ordered Sn0.1Si0.4Ge0.5 (R3m, rhombohedral), under uniaxial strain of +1.6% in the [0001] direction, other dimensions fixed; DFT (PBEsol); electronic density of states near the Fermi level (within about 0.2 eV): 0.080 states/eV per atom; ΔE vs. the undeformed cell: 2.562 meV/atom; axial stress under uniaxial loading (tensile positive): 2.354 GPa
ordered In0.75Ga0.25Se0.5S0.5 (P3m1, trigonal), +3% equibiaxial strain in (0001); PBE+D3(BJ) (remark: doubtful: the gap is so narrow that the bands may be inverted); directional harmonic mean hole mass ⟨1/mh*⟩⁻¹: 0.283 m0